Computed values

PBEsol (partly with r²SCAN force constants) + T-matrix and Boltzmann transport run on zincblende BN, Mg_B, defect charge +1, spin moment 2 μB, concentration 1·10²⁰ cm⁻³, neglecting scattering by free electrons and holes (remark: the same calculation in r2SCAN missed its lab check on dopants that give free carriers; leaves out scattering by the defect's spin or reorientation; rough, as its spin state depends on the k-points) finished: mean rate of pure mass-difference scattering of phonons by defects at 3 THz = 0.028 ns⁻¹, mean rate of pure mass-difference scattering of phonons by defects at 4 THz = 0.096 ns⁻¹, mean rate of pure mass-difference scattering of phonons by defects at 6 THz = 0.60 ns⁻¹, mean rate of pure mass-difference scattering of phonons by defects at 8 THz = 2.6 ns⁻¹, mean rate of pure mass-difference scattering of phonons by defects at 12 THz = 35 ns⁻¹, mean rate of pure mass-difference scattering of phonons by defects at 16 THz = 63 ns⁻¹
DFT (PBEsol) run on HfO2:(Sc,Ta) in the polar Pca2₁ phase, on 3.12% and 3.12% of cation sites respectively, zero stress, single Hf30ScTaO64 SQS, homogeneous polarization switching via the tetragonal phase (remark: not checked against measurements) finished: activation barrier for ferroelectric switching = 78.8 meV per formula unit, ΔE(reversed − initial), same dopant site occupancy = -0.2 meV per formula unit, spontaneous polarization Ps (half the switched charge along c) = 54.5 μC/cm²
DFT (LDA) run on wurtzite Al0.75Sc0.25N with substitutional Be on 18.8% of cations, charge-compensated by N vacancies on 6.25% of the N sublattice, zero stress, single Al27Sc12Be9N45 SQS, homogeneous polarization switching via the nonpolar h-BN-like phase (remark: the same calculation in r2SCAN+rVV10 missed its lab check; real films switch at far lower fields) finished: intrinsic Ec from the steepest slope of the path (forward) = 8.8 MV/cm, intrinsic switching field from the maximum slope of the energy path, backward = 9.7 MV/cm
HSE06 on r²SCAN geometries run on amorphous In-Ga-Zn oxide (In:Ga:Zn = 2:3:1), Ga atom (neighbours O at 1.88, 1.88 and 1.88 Å; nearest metal Ga at 3.01 Å; 2.19 Å from the defect) with the most spin in its sphere at an O vacancy (charge +1; the missing O was bonded to 2 Ga and 1 Zn; nearest metals Ga at 1.8 Å, Zn at 2.1 Å, Ga at 2.2 Å, Zn at 2.8 Å and Ga at 3.2 Å) (remark: a learned potential made the glass; it may ionize in a larger cell; this form is never the stable one in HSE06) finished: Ns↑ − Ns↓ in the atom's PAW sphere = 0.144 electrons, atomic p spin population (PAW sphere) = 0.097 electrons, d spin density integrated over the atom's PAW sphere = 0.008 electrons
DFT (r2SCAN) run on NbP [I41md], glide by [010] on the (001) slip plane, slip between atomic layers separated by 1.91 Å finished: magnitude of the slip vector = 3.340 Å
r²SCAN with half a core hole run on amorphous indium gallium zinc oxide with an atomic ratio of In:Ga:Zn = 10:1:1, O atom (neighbours Zn at 1.94 Å (which has 4 O), In at 2.03 Å (4 O), In at 2.03 Å (6 O)), quenched structure 4 without defects, reorganized into a lower-energy form, spectrum broadened by 1 eV, energy scale aligned using the measured ZnO peak (remark: not checked against measurements; a learned potential made the glass) finished: O K-edge absorption cross section at the 1st of 2 peaks = 0.84 Mb, σ_abs at O K-edge peak 2 of 2 = 1.08 Mb
HSE06 on r²SCAN geometries run on amorphous indium gallium zinc oxide with an atomic ratio of In:Ga:Zn = 1:2:1, O atom (bonded to 1 In, 1 Ga and 1 Zn; 2.41 Å from the defect) at an O vacancy holding two H (charge +2; as one H on metal and a hydroxyl; the missing O was bonded to 2 In, 1 Ga and 1 Zn; nearest metals Zn at 2.0 Å, Ga at 2.1 Å, In at 2.5 Å, In at 2.9 Å and Ga at 3.2 Å) (remark: such values missed their lab check; a learned potential made the glass) finished: C_Q(¹⁷O) = 5.75 MHz
B3LYP-D4/C-PCM with no outer waters run on [Ce(C10H12N2O8)(H2O)2]⁻ dissolved in water, distorted dodecahedral, doublet, ligand bound by 2 amine N and 4 carboxyl O; ligand, in any protonation state: ethylenediaminetetraacetate finished: highest normal-mode frequency (harmonic) = 3840 cm⁻¹